MEAM (force field) gives the (110) surface of VPt (P4/mmm) (17.0 Å film) a γ_surf of 2.77 J/m^2. DFT-LDA gives the (001) surface of CuTeSe (P213) (6.3 Å film) (remark: doubtful: it includes the strain energy of another functional's geometry) a γ_surf of 0.35 J/m^2. HSEsol predicts that a (11-20) slab of TaAlN2 (tantalum aluminum nitride) (P3m1, no. 156) (film 7.8 angstroms in thickness) (remark: doubtful: it includes the strain energy of another functional's geometry) has a γ_surf of 1.27 J/m^2. HISS predicts that a (11-20) slab of KInO2 (potassium indium oxide) (P63/mmc, no. 194) (film 8.3 angstroms in thickness) (remark: doubtful: it includes the strain energy of another functional's geometry) has a γ_surf of 0.94 J/m^2. HSE06 hybrid DFT gives a (010) slab of TaNbMoP3 (tantalum niobium molybdenum phosphide) (Amm2, no. 38) (film 4.9 angstroms in thickness) (remark: doubtful: it includes the strain energy of another functional's geometry) a γ_surf of 2.48 J/m^2. r2SCAN meta-GGA predicts that a (11-20) slab of KVSe2 (potassium vanadium selenide) (P63/mmc, no. 194) (film 5.2 angstroms in thickness) (remark: doubtful: the cells may differ in a second way, such as a distortion that only some of them made, so their differences needn't come from the stated change) has a γ_surf of 0.34 J/m^2. BEEF-vdW predicts that a (110) slab of Ag2CuAl4 intermetallic (Imm2, no. 44) (film 11.3 angstroms in thickness) (remark: doubtful: it includes the strain energy of another functional's geometry) has a γ_surf of 0.70 J/m^2. HSE03 gives Fe2ScYCGe2(010) (Cm, no. 8) (film 5.8 angstroms in thickness) (remark: doubtful: it includes the strain energy of another functional's geometry) a γ_surf of 1.48 J/m^2. MACE-MPA-0 (machine-learned potential) gives a (110) slab of Au4Ag3Sn2 intermetallic (C2/m, no. 12) (film 7.7 angstroms in thickness) a γ_surf of 0.59 J/m^2. HSE12 predicts that a (110) slab of Ca3Pd2Au intermetallic (P4/mmm, no. 123) (film 7.4 angstroms in thickness) (remark: doubtful: it includes the strain energy of another functional's geometry) has a γ_surf of 0.68 J/m^2. GGA-PBEsol predicts that the (100) surface of Sr2AlBiO6 (I4/m) (8.3 Å film) has a γ_surf of 1.17 J/m^2. r²SCAN+rVV10 gives the (100) surface of CoSn4 (P4/nbm) (12.4 Å film) (remark: doubtful: it includes the strain energy of another functional's geometry) a γ_surf of 1.03 J/m^2. r2SCAN meta-GGA gives a (11-20) slab of MnPtAl intermetallic (P63/mmc, no. 194) (film 4.3 angstroms in thickness) (remark: doubtful: it includes the strain energy of another functional's geometry) a γ_surf of 1.67 J/m^2. HSE06 hybrid DFT predicts that AuLaAsH(11-20) (P3m1, no. 156) (film 8.7 angstroms in thickness) (remark: doubtful: it includes the strain energy of another functional's geometry) has a γ_surf of 0.71 J/m^2. PET-OMat-S (machine-learned potential) gives the (010) surface of NbFeP (Pnma) (5.3 Å film) a γ_surf of 2.54 J/m^2. r2SCAN meta-GGA gives HgTl2SiTe4(001) (I-42m, no. 121) (film 10.5 angstroms in thickness) (remark: doubtful: it includes the strain energy of another functional's geometry) a γ_surf of 0.54 J/m^2.